Simulation summary

Rb4NaPu3O8 (R-3m) was studied in r2SCAN meta-GGA, where its N(EF) including spin-orbit coupling equals 0.53 per eV per atom.
Within r2SCAN meta-GGA, CuMnLa2As2O2 (P-4m2) is found to have a real part of the dielectric constant at a wavelength of 633 nm of 11 and an imaginary permittivity ε″ at 633 nm of 1.8.